MACE-MPA-0 (machine-learned potential) predicts that Mg$_4$O$_8$SiSn in F-43m, no. 216 has a longitudinal sound velocity v$_l$ (polycrystalline) of 8.062 km s⁻¹, a shear sound speed (polycrystalline) of 4.445 km s⁻¹ and an elastic-constant Debye temperature T$_D$ of 667.0 K.
GGA-PBE gives rock-salt indium nitride in Fm-3m, no. 225 a longitudinal sound velocity v$_l$ (polycrystalline) of 5.907 km s⁻¹, a shear sound speed (polycrystalline) of 3.404 km s⁻¹ and an elastic-constant Debye temperature T$_D$ of 479.1 K. In experiments on InN (P63mc), the Debye temperature is 660 K (298 K).